Calculated properties

When FeNbSe4 (Cm) (-1% biaxial strain in the (100) plane) is calculated with r²SCAN (remark: doubtful: it includes the strain energy of another functional's geometry), the E_strain is 8.860 meV per atom.